Simulation summary

## TaNbMo5P7 in P3m1
GGA-PBEsol results
near-Fermi-level density of states (DOS, window half-width ≈ 0.4 eV): 0.420 states/eV per atom

## Ca2Pt3PdGe4 in P-4m2
GGA-PBEsol results
remark: doubtful: it relaxed to a cell whose proportions differ from the given one's by over 8%
near-Fermi-level density of states (DOS, window half-width ≈ 0.4 eV): 0.450 states/eV per atom

## TaMoCuAl8 in Cm, neutral Cu-on-Al antisite (next to 8 Al, 1 Mo and 3 Ta), 33-atom cell
GGA-PBEsol results
near-Fermi-level density of states (DOS, window half-width ≈ 0.4 eV): 0.287 states/eV per atom

## PtCu3 in Pm-3m, Na_Pt center, 1 in 8
r²SCAN results
near-Fermi-level density of states (DOS, window half-width ≈ 0.4 eV): 0.360 states/eV per atom

## Mn23C6 in Fm-3m
MVS results
near-Fermi-level density of states (DOS, window half-width ≈ 0.4 eV): 1.035 states/eV per atom
spin polarization around the Fermi energy: 30.33 %
highest spin magnetic moment among all atomic sites: 3.302 μB

## BaPdP in P-6m2
MVS results
remark: doubtful
near-Fermi-level density of states (DOS, window half-width ≈ 0.4 eV): 0.715 states/eV per atom

## CaMg14Zr in P4/mmm
r2SCAN+rVV10 results
near-Fermi-level density of states (DOS, window half-width ≈ 0.4 eV): 0.542 states/eV per atom

## Ba6Pt2PdAu in R3, neutral Pd_i center, 30-atom cell
mBEEF results
near-Fermi-level density of states (DOS, window half-width ≈ 0.4 eV): 0.569 states/eV per atom

## Ti2Cr2CuTe8 in Imm2
r²SCAN results
near-Fermi-level density of states (DOS, window half-width ≈ 0.4 eV): 0.322 states/eV per atom
spin polarization around the Fermi energy: 20.20 %
highest spin magnetic moment among all atomic sites: 3.205 μB
mixing energy relative to Ti4CuTe8 and Cr4CuTe8 in the F-43m structure: -9.796 meV atom⁻¹

## TaSn3SSe7 in Pm, Bi substituting for Se (site 7 of 7), 14.3% Bi
HSE06+D3(BJ) results
remark: doubtful: the average over energy may be far from the value at the Fermi level itself, and can even change the other way
near-Fermi-level density of states (DOS, window half-width ≈ 0.4 eV): 0.160 states/eV per atom

## molybdenum iron boride in P4/mbm
GGA-PBEsol results
near-Fermi-level density of states (DOS, window half-width ≈ 0.4 eV): 0.549 states/eV per atom
spin polarization around the Fermi energy: -25.27 %
highest spin magnetic moment among all atomic sites: 1.605 μB

## Co3Cu2Al8 in Cmmm
r2SCAN-L results
near-Fermi-level density of states (DOS, window half-width ≈ 0.4 eV): 0.380 states/eV per atom

## Ba2IrO6 in Fm-3m, neutral v_Ba center, 72-atom cell
HSE03 results
near-Fermi-level density of states (DOS, window half-width ≈ 0.4 eV): 0.526 states/eV per atom

## Mn7FeAl8 in Fd-3m, far pair
HSE12s results
near-Fermi-level density of states (DOS, window half-width ≈ 0.4 eV): 0.288 states/eV per atom
spin polarization around the Fermi energy: -46.67 %
total magnetic moment per cell: 55.49 μB
highest spin magnetic moment among all atomic sites: 3.855 μB

## ScV2Ga4 in I4/mmm, neutral Ga_Sc center, 28-atom cell
HSE results
near-Fermi-level density of states (DOS, window half-width ≈ 0.4 eV): 0.376 states/eV per atom

## Ca5In in P4/mmm
HISS results
near-Fermi-level density of states (DOS, window half-width ≈ 0.4 eV): 0.675 states/eV per atom

## BaCaPtAl in R3m, La substituting for Ba, 1 in 7
HSEsol results
near-Fermi-level density of states (DOS, window half-width ≈ 0.4 eV): 0.722 states/eV per atom

## L12 Pt3Sn, Au_Pt center, 16.7% Au
WC results
near-Fermi-level density of states (DOS, window half-width ≈ 0.4 eV): 0.460 states/eV per atom

## SrTiSn3 in P63/mmc, V substituting for Ti, 1 in 6
optB88-vdW results
near-Fermi-level density of states (DOS, window half-width ≈ 0.4 eV): 0.593 states/eV per atom

## Sc4RuCu2Ga in R-3m, Ge substituting for Ga, 1 in 4
optB88-vdW results
near-Fermi-level density of states (DOS, window half-width ≈ 0.4 eV): 0.622 states/eV per atom

## Zr6AlCrO2 in Amm2
DFT-LDA results
near-Fermi-level density of states (DOS, window half-width ≈ 0.4 eV): 0.760 states/eV per atom

## TaWMo2N4 in P-3m1, Mn_Mo center, 1 in 8
HSE results
near-Fermi-level density of states (DOS, window half-width ≈ 0.4 eV): 0.271 states/eV per atom
spin polarization around the Fermi energy: 5.46 %
total magnetic moment per cell: 4.158 μB
highest spin magnetic moment among all atomic sites: 3.997 μB

## Ni4InSn6 in I-42m
SCAN+rVV10 results
near-Fermi-level density of states (DOS, window half-width ≈ 0.4 eV): 0.494 states/eV per atom

## Ag3Cu2 in P4mm
r²SCAN results
near-Fermi-level density of states (DOS, window half-width ≈ 0.4 eV): 0.271 states/eV per atom

## tetragonal VIr, Ag_Ir center, 1 in 16
HSE03 results
remark: doubtful: the cells may differ in a second way, such as a distortion that only some of them made, so their differences needn't come from the stated change
near-Fermi-level density of states (DOS, window half-width ≈ 0.4 eV): 0.657 states/eV per atom

## Nb2Se3Te in P-6m2, Cl substituting for Te, 1 in 6
HSE06+D3(BJ) results
near-Fermi-level density of states (DOS, window half-width ≈ 0.4 eV): 0.628 states/eV per atom

## ScMn4Al8 in I4/mmm
GGA-PBEsol results
near-Fermi-level density of states (DOS, window half-width ≈ 0.4 eV): 0.669 states/eV per atom

## Ca2PdAl3 in R-3m
HSEsol results
near-Fermi-level density of states (DOS, window half-width ≈ 0.4 eV): 0.393 states/eV per atom

## Hf2Ru6B in Fm-3m, Ga_B center, 1 in 4
r2SCAN+D3(BJ)-ATM results
near-Fermi-level density of states (DOS, window half-width ≈ 0.4 eV): 0.996 states/eV per atom

## Ta2FeB2 in P4/mbm, neutral Ta_Fe center, 30-atom cell
GGA-PBEsol results
near-Fermi-level density of states (DOS, window half-width ≈ 0.4 eV): 0.451 states/eV per atom
spin polarization around the Fermi energy: 29.38 %
total magnetic moment per cell: 7.513 μB
highest spin magnetic moment among all atomic sites: 1.522 μB

## TiNbCSn in P-3m1, neutral v_Nb center, 32-atom cell
DFT-LDA results
near-Fermi-level density of states (DOS, window half-width ≈ 0.4 eV): 0.505 states/eV per atom

## NbAu2 in P6/mmm, Zr_Au center, 3.12% Zr
GGA-PBEsol results
near-Fermi-level density of states (DOS, window half-width ≈ 0.4 eV): 0.485 states/eV per atom